Computed values

HSE06 predicts that the (010) facet of Hf3Ni2Si4 (hafnium nickel silicide) (space group C2/m, monoclinic) (7.8 Å film) has a work function of 4.42 eV. LDA gives the (001) surface of Sn2HgBi2 (space group P-1) (11.5 Å film) a density of states within about 0.2 eV of the Fermi level of 0.576 states/eV per atom. r²SCAN predicts that Sc_{Cu} in Cu3AsS4 (space group P-43m, cubic) (1 in 12) has a lattice constant a of 5.322 Å, a mean distance from the doped site to its 4 nearest neighbours of 2.446 Å and a change in volume per atom of 3.736 %. r²SCAN gives Sr_{Y} in M'-type YTaO4 (1 in 4) a net spin moment of the cell of 0.960 μB and a largest spin moment on one atom of 0.090 μB. PBEsol predicts that Bi_{Te} (4-fold site) in Tl2SnTe5 (thallium tin telluride) (space group Fmmm, orthorhombic) (1 in 20) (remark: doubtful) has a substitution energy of -0.01 eV. r²SCAN gives the (100) facet of Ba4Bi2O (barium bismuth oxide) (space group I4mm, tetragonal) (5.2 Å film) a mean distance to the nearest neighbour of 2.923 Å, a distance between the film's outermost nuclei of 4.550 Å and a shortest distance between two atoms of 2.486 Å. PET-OMat-S (machine-learned potential) gives V_{Te}[0] (site 4 of 5) in Pt5SSe4Te5 (space group P3m1, trigonal) (45-atom cell, from the pure elements) (remark: doubtful: it includes the strain energy of another functional's geometry) a formation energy of 1.15 eV. r2SCAN+D3(BJ)-ATM gives the (001) facet of Ru-Ga compound RuGa2 (space group Fddd, orthorhombic) (6.5 Å film) a surface energy of 2.02 J/m2. HSE06 gives Fe_{I}[0] in K2FeO6I (space group Fm-3m, cubic) (40-atom cell) (remark: not the ground state) a calculated widest gap near the Fermi level of 0.475 eV, a calculated gap between filled and empty levels of 0.366 eV, a net spin moment of the cell of 25 μB and a largest spin moment on one atom of 4.235 μB. SevenNet-0 (machine-learned potential) gives S_{Se} in chalcopyrite CuAlSe2 (1 in 16) a substitution energy of -0.31 eV. PET-OMAD-S (machine-learned potential) predicts that Y substituting for Sc in ScRhIn5 (space group P4/mmm) (1 in 4) has a substitution energy of -0.49 eV. HSE06 gives Sc4CBiPb (space group Cmcm) a formation energy of -0.82 eV/atom.